First-principles data

formula, space group, functional, result
HfTl(010) surface, #63, PBEsol, surface energy per unit area 0.84 J/m^2
Cu2AuSbSe4, I-42m, "r²SCAN+rVV10, with faces that a learned potential relaxed and DFT didn't", "nanoparticle formation energy ΔEf at a size of 5 nm, using slab models relaxed only with a machine-learned interatomic potential -0.050 eV per atom"